First-principles data

amorphous SiO₂ with a free OH density of 1.4 nm⁻², etch step (*O)SiF3 + H2O(g) → *OH + SiF3(OH)(g) (H2O breaking the last Si-O back bond; once the site has reacted with 2 HF), surface Si with pre-reaction bonds to F of 1.56, 1.57 and 1.58 Å and to O of 1.59 Å, of which the 1.59 Å one breaks, lateral cell area 1.45 nm² by r²SCAN+rVV10 (remark: one patch of a glass that a learned potential made; one site of one small amorphous model; the surface is metastable, as it has a lower form; charges from the smooth valence density) → atoms-in-molecules charge on the reacting silicon atom in the transition structure 3.29 e, atoms-in-molecules charge on the reacting hydrogen atom in the transition structure 0.67 e